r²SCAN gives a neutral Sc-site vacancy (site 1 of 3) in Y3Sc5N8 (space group C2/m, No. 12) (supercell size: 32 atoms, reference: pure elements) a defect formation enthalpy ΔHf of 10.20 eV.

AM05 predicts that a neutral Pd-site vacancy in V3Pd2 (space group I4/mmm, No. 139) (25-atom supercell, V-rich conditions) (remark: doubtful: it includes the strain energy of another functional's geometry) has a defect formation enthalpy ΔHf of 1.79 eV.